Computed values

We ran DFT-PBEsol on a neutral vacant tungsten site (site 1 of 3) in C3Mo2W4 (space group Cm, monoclinic) (calculated in a cell of 27 atoms) and found that its density of states within about 0.4 eV of the Fermi level is 0.504 states/eV per atom.

We ran DFT-PBEsol on BaMnO6Pt(11-20) (space group P312, trigonal) (t_film = 7.7 Å) (remark: doubtful) and found that its work function is 5.7 eV.